LaNbSi3 [P6_3/mmc] | PET-OMAD-S (machine-learned potential) | second-order elastic constant C44: 57.44 GPa | ν_VRH: 0.262 | speed of sound (longitudinal, polycrystalline): 6.127 km s⁻¹ | transverse acoustic velocity vT in polycrystalline form: 3.481 km s⁻¹ | elastic-constant Debye temperature TD: 432.9 K
RbCu2VS4 [Ama2], +2.25% shear strain between [100] and [010] | DFT-r2SCAN (remark: without LO-TO splitting) | maximum zone-center phonon frequency (no LO-TO splitting): 484 cm-1
La2Sc3P4As [Imm2] | CHGNet 0.3.0 (machine-learned potential) | wavenumber of the lowest-lying optical phonon at the Brillouin zone centre (negative if imaginary): 40.23 cm-1
BiTlF6 [R-3], -1.2% biaxial strain in the (10-10) plane | DFT-HSE06 | calculated band gap: 3.7 eV
YScAu2Ge2 [P3m1], -0.8% (0001) biaxial strain | DFT-PBEsol | wavenumber of the lowest-lying optical phonon at the Brillouin zone centre (negative if imaginary): 71.33 cm-1
CuGa2AsS2 [I-4m2] | PET-MAD-S 1.6 (machine-learned potential) | bulk elastic modulus: 71 GPa
ZnSc2O [R3m] | DFT-HSE06 | wavenumber of the lowest-lying optical phonon at the Brillouin zone centre (negative if imaginary): 112.8 cm-1
Cs2K2ZnBiP [R3m] | SevenNet-0 (machine-learned potential) | bulk elastic modulus: 11 GPa